First-principles data

| Formula | Space group | Case | Theory | Remark | Result |
|---|---|---|---|---|---|
| Cu2HgSe2SnTe2 | C2, No. 5 | - | GW (G0W0 from HSE06) | - | theoretical energy gap 0.5 eV |
| GaHgO5Pa | C2/c, No. 15 | - | r²SCAN | - | principal component of the electric field gradient at the protactinium site 15.7 ×10²¹ V/m²; EFG asymmetry (Pa) 0.46 |
| GeNbSe4 | P2_1, No. 4 | - | r2SCAN+rVV10 | - | m*_h (3° off [10−1]) 3.9 m0; m*_h (9° off [101]) 5.2 m0; b-axis hole mass m_h,b 5.5 m0 |
| O15Pb5TiZr4 | Cm, No. 8 | Nb(Ti), in the growth that favours it most | r2SCAN with HSE06 band edges | further charges may be stable | formation energy at the VBM for charge state +1 -2.37 eV |
| CaLaY | I4mm, No. 107 | - | r²SCAN | - | average Bader volume of Ca 23.2 Å³; average Bader volume of La 46.1 Å³; average Bader volume of Y 44.1 Å³ |
| In6O12W | R-3, No. 148 | In(i), in the growth that favours it most | r2SCAN with HSE06 band edges | - | formation energy at the VBM for charge state +3 -5.57 eV |
| CrCo4Ga3 | P4/mmm | - | r2SCAN with spin–orbit coupling | - | magnetocrystalline anisotropy constant -0.0034 MJ/m³; magnetocrystalline anisotropy energy -0.0007 meV per magnetic atom |
| MnN5Ti4 | I4/m, No. 87 | - | r2SCAN with spin–orbit coupling | - | Mn orbital magnetic moment (spin quantization axis along [1 −1 0]) -0.004 Bohr magnetons; Mn orbital magnetic moment (spin quantization axis along [110]) -0.004 Bohr magnetons |
| Ag3AuCa4 | Pmm2, No. 25 | - | r²SCAN | - | principal component of the electric field gradient at the gold site 12.2 ×10²¹ V/m²; EFG asymmetry (Au) 0.73; magnitude of the Au quadrupole coupling constant 161 MHz; Au NQR frequency ν_NQR (highest line) 87.6 MHz |
| CaGa4Ir2Ru | R-3m, No. 166 | 193Ir Mössbauer effect | r²SCAN | - | Ir quadrupole splitting -0.26 mm/s; principal component of the electric field gradient at the iridium site -1.69 ×10²¹ V/m²; EFG asymmetry (Ir) 0.00 |
| ZnV2O2F8 | P-1 | holes | HSE06 with spin–orbit coupling | The holes are so heavy that they may hop rather than move in bands, which the calculation assumes | Seebeck coefficient at 600 K and a carrier concentration of 1e+18 cm⁻³ 870 uV/K; Seebeck coefficient at 600 K and a carrier concentration of 1e+19 cm⁻³ 671 uV/K; Seebeck coefficient at 600 K and a carrier concentration of 1e+20 cm⁻³ 473 uV/K; Seebeck coefficient at 600 K and a carrier concentration of 1e+21 cm⁻³ 274 uV/K |
| Au4La2Rh3 | Fmmm, No. 69 | - | r²SCAN | - | principal component of the electric field gradient at the gold site -21.0 ×10²¹ V/m²; EFG asymmetry (Au) 0.66 |